Within r2SCAN, from the optical spectrum, monoclinic Mg5Ga3 (space group #12) is found to have a conduction-electron plasma energy of 5.54 eV.
Within r2SCAN, from the optical spectrum, tetragonal BaBi2Sb (space group #131) is found to have a conduction-electron plasma energy of 4.43 eV.
YNiP (space group P63/mmc) was studied in r2SCAN, from the optical spectrum, where its conduction-electron plasma energy equals 3.92 eV.
Within r2SCAN+rVV10, from the optical spectrum, tetragonal LiBaBiTe (space group #129) is found to have a conduction-electron plasma energy of 4.44 eV.
monoclinic Cu5Al4Si (space group #12) was studied in r2SCAN, from the optical spectrum, where its conduction-electron plasma energy equals 5.55 eV.
Ta2W2Al11 (space group C2/m) (wavelength: 633, thickness: 10) was studied in r2SCAN, from the optical spectrum, where its conduction-electron plasma energy equals 1.72 eV.
Within r2SCAN, from the optical spectrum, orthorhombic CaAuCd (space group #62) is found to have a conduction-electron plasma energy of 4.52 eV.
cubic LiMgCdIn (space group #216) was studied in r2SCAN, from the optical spectrum, where its conduction-electron plasma energy equals 7.65 eV.
Within r2SCAN, from the optical spectrum, Pd2Te4Se3 (space group P31m) (wavelength: 633, thickness: 10) is found to have a conduction-electron plasma energy of 5.90 eV.
ThRu (space group Cmcm) was studied in r2SCAN, from the optical spectrum, where its conduction-electron plasma energy equals 4.27 eV.
Mg2PdIn2 (space group P4/mmm) (wavelength: 633, thickness: 10) was studied in r2SCAN, from the optical spectrum, where its conduction-electron plasma energy equals 6.68 eV.
Within r2SCAN, from the optical spectrum, tetragonal Na2Li2Cu4S5 (space group #119) is found to have a conduction-electron plasma energy of 2.40 eV.
Within r2SCAN+rVV10, from the optical spectrum, TiSiN2F (space group R3m) is found to have a conduction-electron plasma energy of 2.13 eV.
Within r2SCAN, from the optical spectrum, tetragonal Li2Sr2Hg (space group #139) is found to have a conduction-electron plasma energy of 4.27 eV.
Within PBEsol, from the optical spectrum, SrIn3 (space group Pm-3m) (wavelength: 532, thickness: 10) is found to have a conduction-electron plasma energy of 6.70 eV.
Within r2SCAN, from the optical spectrum, orthorhombic Sr3In11 (space group #71) is found to have a conduction-electron plasma energy of 4.35 eV.
orthorhombic Tl2Te2Br (space group #38) was studied in r2SCAN+rVV10, from the optical spectrum, where its conduction-electron plasma energy equals 5.27 eV.
Within r2SCAN, from the optical spectrum, cubic Ti2Pd3AgIn2 (space group #224) is found to have a conduction-electron plasma energy of 3.58 eV.
tetragonal LiSc2O3 (space group #141) was studied in r2SCAN, from the optical spectrum, where its conduction-electron plasma energy equals 4.23 eV.
cubic SrIn6Al (space group #225) (wavelength: 532, thickness: 10) was studied in PBEsol, from the optical spectrum, where its conduction-electron plasma energy equals 6.96 eV.
Within r2SCAN, from the optical spectrum, hexagonal CaScNi2As2 (space group #194) is found to have a conduction-electron plasma energy of 3.55 eV.
Within r2SCAN, from the optical spectrum, orthorhombic Mg4Al4Si3 (space group #71) is found to have a conduction-electron plasma energy of 7.37 eV.
hexagonal Bi2Ti2Po2S3 (space group #187) (wavelength: 633, thickness: 10) was studied in r2SCAN, from the optical spectrum, where its conduction-electron plasma energy equals 5.72 eV.
Within r2SCAN+rVV10, from the optical spectrum, rhombohedral BiSb (bismuth antimonide) (space group #166) is found to have a conduction-electron plasma energy of 2.10 eV.
trigonal Ti2CF2 (space group #164) was studied in r2SCAN+rVV10, from the optical spectrum, where its conduction-electron plasma energy equals 4.28 eV.
hexagonal MgAuIn (space group #189) was studied in r2SCAN, from the optical spectrum, where its conduction-electron plasma energy equals 6.55 eV.
Within r2SCAN, from the optical spectrum, cubic IrPtP (space group #216) is found to have a conduction-electron plasma energy of 4.85 eV.
tetragonal CaNiOsSi2 (space group #119) was studied in r2SCAN+rVV10, from the optical spectrum, where its conduction-electron plasma energy equals 4.27 eV.
Within r2SCAN, from the optical spectrum, tetragonal SrZnSbAs (space group #129) is found to have a conduction-electron plasma energy of 4.59 eV.
cubic Ti6Cu8Be15 (space group #225) was studied in r2SCAN, from the optical spectrum, where its conduction-electron plasma energy equals 3.09 eV.
Within r2SCAN, from the optical spectrum, rhombohedral YCdSn3P5 (space group #160) is found to have a conduction-electron plasma energy of 3.05 eV.
monoclinic Sc2Zr3S7 (space group #12) was studied in r2SCAN, from the optical spectrum, where its conduction-electron plasma energy equals 4.20 eV.